cubic GeSi₇ (P-43m, #215), -3.6% biaxial strain in the (001) plane by DFT-PBEsol => volume 20 Å³/atom